Calculated properties

| formula | space group | case | theory | electronic density of states near the Fermi level (within about 0.2 eV) [states/eV per atom] |
|---|---|---|---|---|
| PdAu2Ag2Sb | P-4m2 | +1.5% shear strain between [110] and [001] | PBE | 0.409 |